Computed values

hydroxylated α-cristobalite SiO₂(101) (single silanols, 4.9 OH/nm²), band of the O-H stretch of hydrogen-bonded OH bonded to Si (the higher in wavenumber of 2 such; one mode per cell) at the reacting site after the step O-HfCl3* + HCOOH → O-HfCl2(O2CH)* + HCl (earlier: HfCl4 binds at O-H and loses Cl as HCl), cell area 1.6 nm² by DFT-PBEsol (remark: not checked against measurements; another conformer than in r2SCAN+rVV10; the product may have lower forms) => IR intensity per cell from the dynamic dipole normal to the surface 240 km/mol
monoclinic HfO2 (P21/c), Si on Hf's site next to interstitial N, charge +2, spin 1/2, about C1 symmetry, nucleus: O with 1 N at 1.30 Å and 2 Hf at 2.18 to 2.41 Å, 1.3 Å from the atom with the most spin by DFT-HSE06 => spin-up minus spin-down p occupation in the atom's PAW sphere 0.156 electrons